Calculated properties

Bi<sub>3</sub>Br<sub>2</sub>LiO<sub>4</sub> (Amm2); r²SCAN; volume: 19.2 A^3/atom